Simulation summary

formula	symmetry	system	functional	remark	C_Q(⁴⁷Ti) [MHz]	asymmetry of the EFG tensor
hafnium zirconate	Pc, monoclinic	Ti on the Hf site, polar orthorhombic phase, Hf and Zr in alternate (001) planes, charge +1, spin 1/2, about C1 symmetry, nucleus: Ti with 7 O at 1.89 to 2.30 Å, part of the defect, 2.14 Å from the atom with the most spin	HSE06 hybrid DFT	not checked against measurements; a lower, rearranged state exists	32.8	0.70